perovskite SrZrO3 with 2 Y for Zr and 1 O vacancy in 8 formula units, lowest arrangement found, stress-free, space group Pm, pseudocubic axes a ≤ b ≤ c by LDA (remark: not checked against measurements; the cell is polar, so this may be a frozen ferroelectric's response; includes local shifts around the defects) -> ionic polarization from formal charges 3.5 μC/cm²